Computed values

crystal, symmetry, system, theory, computed band gap [eV]
KLaTi2O6, "C2/m, No. 12", "ε = +2% along [010], all other strain components zero", CAM-B3LYP+SOC, 8.3